Al(CH2CHCH2)I2 adsorbed on Al/Ni-terminated NiAl(110); rev-vdW-DF2 (remark: a bond is so stretched that an adsorbate may be little more than its pieces; some starts fell apart, so it may be short-lived); shortest interfacial Al–Ni bond, adsorbate Al to surface Ni: 2.33 Å; shortest bond from adsorbate Al to surface Al: 2.87 Å; shortest interfacial I–Al bond, adsorbate I to surface Al: 2.96 Å; shortest interfacial I–Ni bond, adsorbate I to surface Ni: 2.72 Å; longest intra-adsorbate C-C bond length: 1.47 Å; aluminum–carbon bond length in the adsorbate: 2.03 Å